Computed values

Calculations on an O atom (bonded to 2 Si at 1.61 to 1.62 Å with an angle of 159°; 3.5 Å from the defect's centre; 0.2 Å into the Si from the interface) at a Si dangling bond (backed by three O) (charge 0; spin moment 1 μB; 2.6 Å into the amorphous SiO2 from the interface) in a stack of model 2 of the SiO2/Si(001) interface with PBEsol ΔSCF on HSE06 geometries (remark: atoms' shifts narrowly missed their lab check; one small model of the interface) yield an O 1s binding-energy shift excluding final-state screening, vs. the same atom with no defect of 0.01 eV and a final-state contribution to the O 1s core-level shift relative to the same atom without the defect of 0.00 eV. Calculations on a Zn atom (bonded to 4 O; 3.88 Å from the defect) at an O vacancy holding two H (charge +2; as one H on metal and a hydroxyl; the missing O was bonded to 2 In and 2 Zn; nearest metals Zn at 1.8 Å, In at 2.1 Å, In at 2.4 Å, Zn at 3.0 Å and Ga at 3.4 Å) in amorphous InGaZnO_x (In/Ga/Zn molar ratio 1/1/2) with HSE06 on r2SCAN geometries (remark: such values missed their lab check; a learned potential made the glass) yield an electric quadrupole interaction constant C_Q(⁶⁷Zn) of -5.0 MHz. Calculations on cleavage of the CO–NH bond in gas-phase HNCO (parent molecule: isocyanic acid) with PBE0-D3(BJ)//ωB97X-D3(BJ) (remark: not checked against measurements) yield a bond strength (BDE, 0 K) of 4.05 eV. Calculations on a Zn atom (neighbours O at 1.87, 2.06 and 2.09 Å; H at 1.61 Å; nearest metal Zn at 2.70 Å; 1.61 Å from the defect) at interstitial H (charge -1; as H on metal; nearest metals Zn at 1.6 Å, Zn at 1.9 Å, Zn at 2.1 Å, Zn at 2.3 Å and Zn at 3.0 Å) in amorphous InGaZnO_x (In/Ga/Zn molar ratio 2/1/3) with HSE06 ΔSCF on r2SCAN geometries (remark: not checked against measurements; a learned potential made the glass; usually not the lowest form at this charge; without the cell's charged background, about 0.2 eV higher per unit of positive charge) yield a ΔBE(Zn 2p) relative to the Zn mean in the defect-free film of -0.12 eV. Calculations on Y in place of Hf paired with a vacancy of O at the 180° domain wall on (010) in polar orthorhombic (Pca21) HfO2 (with the tetragonal pattern reversed and the polar layers in register, which is locally Pbca, charge +1, defect at (0, 0, 0) and (0.25, -0.25, -0.25) of the non-polar parent's cell, 3-fold O site, one defect per 53 Å² of wall) with LDA on r2SCAN+rVV10 geometries (remark: not checked against measurements; the defect partly reverses its neighbours; the defect changes its form as the wall passes; uncorrected for its images' field, which can attract the wall) yield an absolute energy difference between the two domains of 0.120 eV. With GGA-PBEsol, we obtain for the polar Pca2₁ phase of Hf0.5Zr0.5O2 with 6.25 cat.% Sc and compensating vacancies on 1.56% of O sites (Hf15Zr15Sc2O63 SQS (one configuration), (111) film strained biaxially by -3%, collective polarization reversal, anions crossing the cation planes, Pbcm-mediated) (remark: not checked against measurements) an end-point energy difference of the switching path (final minus initial) at fixed dopant arrangement of 9.9 meV per formula unit and a ½ΔP on switching, c-axis component of 70.6 μC cm⁻². With a collision-limit estimate on ωB97M(2)//PBE0-D3(BJ), we obtain for the gas-phase reaction BH2Ph → BH2 + Ph (remark: not checked against measurements) a log10 of an upper bound on the high-pressure rate constant in s⁻¹ at 200 °C of -37.5, a log10 of an upper bound on the high-pressure rate constant in s⁻¹ at 300 °C of -27.7 and a log10 of an upper bound on the high-pressure rate constant in s⁻¹ at 400 °C of -20.8. With DFT-LDA, we obtain for t-phase Hf0.5Zr0.5O2 (P42/nmc) with 6.25% Ba (cation-site basis) and 3.12% compensating O vacancies (O-site basis) (coherent with the (001) plane of the polar phase at -2% biaxial strain, in its own most stable orientation, one SQS supercell (Hf15Zr15Ba2O62)) (remark: not checked against measurements; the tetragonal cell is distorted, and is tetragonal only on average) an average high-frequency dielectric constant ε∞ of 5.27. With r2SCAN on HSE06 geometries, we obtain for C on O's site next to Ge on Si's site in alpha-quartz SiO2 (P3221) (charge 0, spin 1, about C1 symmetry, nucleus: C with 1 Si at 1.79 Å and 1 Ge at 1.85 Å, part of the defect and with the most spin) a ∫(ρ↑ − ρ↓) dV over the atom's Voronoi cell of 1.725 electrons. With r2SCAN-D4//ωB97X-D3(BJ), we obtain for the gas-phase dissociative electron attachment e⁻ + SbCl2(NMe2) → SbCl(NMe2) + Cl⁻ (remark: not checked against measurements) a thermodynamic threshold (T = 0 K) of -0.05 eV. With transition-state theory on HSE06-D3(BJ)//r2SCAN+rVV10, we obtain for the reaction AcOH → OAc* + H* (by O-H scission; AcOH = acetic acid) on amorphous TiO2 with 4.1 OH per nm² (1.46 nm² cell, gas at 10 Pa) (remark: r2SCAN+rVV10 missed its lab check on sticking probabilities; one patch of a glass that a learned potential made; with estimated vibrations) a log10 of the forward rate constant from the adsorbed state (s⁻¹) at 250 °C of 10.4. Calculations on the reaction MoOCl4* → MoOCl3* + Cl* on Si-terminated Mo3Si(110) with rev-vdW-DF2 yield a dTS(Mo-Cl), breaking bond of 3.22 Å, a magnitude of the TS imaginary frequency with the slab atoms held fixed of 56 1/cm, a net Bader charge of the adsorbate at the transition state of -2.29 e and a zero-point energy correction to the forward activation energy of -0.01 eV.